Compound & Symmetry & Case & Functional & Remark & Result & lab value \\
\hline
YCo$_{2}$BSi & I4mm, tetragonal & - & PBEsol & - & lowest q = 0 optical phonon frequency ν$_{opt}$ (minus sign if imaginary) 189.3 cm-1; phonon contribution to the basal-plane electrical resistivity at 300 K 18.43 μΩ cm; phonon-limited resistivity along the c axis at 300 K 7.178 μΩ cm; electron-phonon interaction constant lambda 0.241; 300 K electron mean free path 10.12 nm & - \\
SrSnC & P4/nmm & - & HSE12s & - & lowest q = 0 optical phonon frequency ν$_{opt}$ (minus sign if imaginary) 73.03 cm-1 & - \\
HfZrS$_{3}$Te & P3m1, trigonal & +1.5% biaxial strain parallel to (0001), zero out-of-plane strain & r2SCAN+D3(BJ) & - & lowest q = 0 optical phonon frequency ν$_{opt}$ (minus sign if imaginary) 23.27 cm-1 & - \\
Sc2AlF9 & P-3m1 & -1.6% biaxial strain in the (0001) plane & PBEsol & - & lowest q = 0 optical phonon frequency ν$_{opt}$ (minus sign if imaginary) 28.17 cm-1; average high-frequency dielectric constant 2.162; static refractive index n(0) averaged over directions 1.470; birefringence n$_{∥}$ − n$_{⊥}$ relative to the optic axis 0.015 & - \\
AlB2-type TiB2 & P6/mmm & -1.5% uniaxial strain along [11-20] & PBEsol & - & lowest q = 0 optical phonon frequency ν$_{opt}$ (minus sign if imaginary) 522.3 cm-1 & - \\
tetragonal TiAg$_2$BeS$_4$ & I$\bar{4}$2m & - & PBEsol & - & lowest q = 0 optical phonon frequency ν$_{opt}$ (minus sign if imaginary) 46.88 cm-1 & - \\
calcium silicon nitride & I$\bar{4}$2d, tetragonal & at 15 gigapascals & r2SCAN & - & lowest q = 0 optical phonon frequency ν$_{opt}$ (minus sign if imaginary) 217.0 cm-1; average high-frequency dielectric constant 4.712; static refractive index n(0) averaged over directions 2.171; birefringence n$_{∥}$ − n$_{⊥}$ relative to the optic axis -0.072 & - \\
LiAg$_{2}$Al$_{3}$O$_{6}$ & C2/m, monoclinic & keeping the LiAg$_{2}$Ga$_{3}$O$_{6}$ lattice & r2SCAN & - & lowest q = 0 optical phonon frequency ν$_{opt}$ (minus sign if imaginary) 106.6 cm-1; average high-frequency dielectric constant 4.194; static refractive index n(0) averaged over directions 2.048 & - \\
triiodoborane & P6$_{3}$/m, hexagonal & - & PET-OMat-S+D3(BJ) (machine-learned potential) & - & lowest q = 0 optical phonon frequency ν$_{opt}$ (minus sign if imaginary) 26.39 cm-1 & - \\
strontium molybdate(VI) & C2/c, monoclinic & keeping the HgMoO$_{4}$ lattice & r2SCAN+D3(BJ)-ATM & - & lowest q = 0 optical phonon frequency ν$_{opt}$ (minus sign if imaginary) 60.32 cm-1; average high-frequency dielectric constant 3.781; static refractive index n(0) averaged over directions 1.945 & unstrained SrMoO4 (I41/a): refractive index 1.91 (at 589 nm) \\
half-Heusler TiIrAs & - & at 2 gigapascals & LDA & - & lowest q = 0 optical phonon frequency ν$_{opt}$ (minus sign if imaginary) 215.8 cm-1 & - \\
scheelite-type CaMoO4 & I41/a & - & PBEsol & - & lowest q = 0 optical phonon frequency ν$_{opt}$ (minus sign if imaginary) 104.6 cm-1; average high-frequency dielectric constant 4.079; static refractive index n(0) averaged over directions 2.020; birefringence n$_{∥}$ − n$_{⊥}$ relative to the optic axis 0.012 & refractive index 1.974 (powellite, tetragonal, at 589 nm), size of the birefringence 0.011 (powellite, at 589 nm) \\
NaLiAl$_{2}$Se$_{4}$ & I$\bar{4}$, tetragonal & - & PET-OMAD-S+D3(BJ) (machine-learned potential) & doubtful: it relaxed to a cell whose proportions differ from the given one's by over 8% & lowest q = 0 optical phonon frequency ν$_{opt}$ (minus sign if imaginary) 54.65 cm-1 & - \\
MnRuZn$_{4}$ & P4/mmm, tetragonal & - & HSEsol & doubtful: it relaxed to a cell whose proportions differ from the given one's by over 8% & lowest q = 0 optical phonon frequency ν$_{opt}$ (minus sign if imaginary) 99.98 cm-1 & - \\
Sn$_{4}$CGe$_{3}$ & P$\bar{4}$m2, tetragonal & - & PBEsol & metallic, and in good metals electrons carry most of the heat; the lattice part leaves out scattering by electrons, so may be too high & lowest q = 0 optical phonon frequency ν$_{opt}$ (minus sign if imaginary) 41.43 cm-1; lattice thermal conductivity (κ$_{xx}$ + κ$_{yy}$ + κ$_{zz}$)/3 at 300 K 13.05 W m⁻¹ K⁻¹; basal-plane (⊥ c) lattice thermal conductivity at T = 300 K 14.31 W m⁻¹ K⁻¹; phonon thermal conductivity along the c-axis at 300 K 10.54 W m⁻¹ K⁻¹; orientation-averaged phonon thermal conductivity at 300 K for isotopically pure material 13.92 W m⁻¹ K⁻¹ & - \\
TiWSi$_{2}$C$_{4}$ & P3m1, trigonal & - & r2SCAN & - & lowest q = 0 optical phonon frequency ν$_{opt}$ (minus sign if imaginary) 83.83 cm-1 & - \\
K$_{2}$MgH$_{3}$F & Immm, orthorhombic & (001) plane strained biaxially by +2% & r2SCAN & - & lowest q = 0 optical phonon frequency ν$_{opt}$ (minus sign if imaginary) 108.7 cm-1; average high-frequency dielectric constant 2.602; static refractive index n(0) averaged over directions 1.613 & - \\
Ag3AsO4 & P-43n & - & r2SCAN & - & lowest q = 0 optical phonon frequency ν$_{opt}$ (minus sign if imaginary) -27.87 cm-1 & - \\
cubic zirconium(IV) carbide & - & (110) plane strained biaxially by -1.5% & PBEsol & - & lowest q = 0 optical phonon frequency ν$_{opt}$ (minus sign if imaginary) 437.5 cm-1 & - \\
alpha-SnS & Pnma & -0.75% uniaxial strain along [010] & PET-MAD-S 1.6 (machine-learned potential) & - & lowest q = 0 optical phonon frequency ν$_{opt}$ (minus sign if imaginary) 33.73 cm-1 & - \\
Ag$_{4}$Pd$_{4}$Ge & I4/mmm, tetragonal & - & r2SCAN & - & lowest q = 0 optical phonon frequency ν$_{opt}$ (minus sign if imaginary) 77.35 cm-1 & - \\
Te$_{2}$O$_{3}$F$_{2}$ & P$\bar{1}$, triclinic & +2% biaxial strain parallel to (001), zero out-of-plane strain & PET-MAD-S 1.6+D3(BJ) (machine-learned potential) & - & lowest q = 0 optical phonon frequency ν$_{opt}$ (minus sign if imaginary) 74.08 cm-1 & - \\
Hf$_{4}$N & Pm$\bar{3}$m, cubic & uniaxially strained by -1.5% along [001] & PET-OMat-S (machine-learned potential) & - & lowest q = 0 optical phonon frequency ν$_{opt}$ (minus sign if imaginary) 105.3 cm-1 & - \\
Sc4Au3Cd & R-3m & at 3 GPa & PBEsol & - & lowest q = 0 optical phonon frequency ν$_{opt}$ (minus sign if imaginary) 29.83 cm-1 & - \\
CsCl$_{2}$ & C2/m, monoclinic & - & PBEsol+D3(BJ) & - & lowest q = 0 optical phonon frequency ν$_{opt}$ (minus sign if imaginary) 22.82 cm-1 & - \\
Cu$_{2}$Si & Fm$\bar{3}$m, cubic & - & vdW-DF3-opt1 & - & lowest q = 0 optical phonon frequency ν$_{opt}$ (minus sign if imaginary) 165.0 cm-1 & - \\
Pb$_{3}$SnO$_{6}$ & R$\bar{3}$, rhombohedral & - & LDA & - & lowest q = 0 optical phonon frequency ν$_{opt}$ (minus sign if imaginary) 73.58 cm-1 & - \\
Ta3Mo & Immm & on the lattice of Zr3Mo & r2SCAN & - & lowest q = 0 optical phonon frequency ν$_{opt}$ (minus sign if imaginary) 84.59 cm-1 & - \\
V$_{2}$CuGa & Pmmm, orthorhombic & - & optPBE-vdW & - & lowest q = 0 optical phonon frequency ν$_{opt}$ (minus sign if imaginary) 124.7 cm-1 & - \\
W8NbMo & P-1 & -1.5% biaxial strain in the (001) plane & PET-OMAD-S (machine-learned potential) & - & lowest q = 0 optical phonon frequency ν$_{opt}$ (minus sign if imaginary) 133.4 cm-1 & - \\
thallium(I) hexafluoroarsenate & R$\bar{3}$m, rhombohedral & - & r2SCAN & - & lowest q = 0 optical phonon frequency ν$_{opt}$ (minus sign if imaginary) -41.82 cm-1; average high-frequency dielectric constant 2.335; static refractive index n(0) averaged over directions 1.528; birefringence n$_{∥}$ − n$_{⊥}$ relative to the optic axis 0.022 & - \\
Al$_{7}$As$_{2}$Sb$_{5}$ & R3m, rhombohedral & uniaxially strained by +2% along [11$\bar{2}$0] & PET-OMAD-S (machine-learned potential) & - & lowest q = 0 optical phonon frequency ν$_{opt}$ (minus sign if imaginary) 31.02 cm-1 & - \\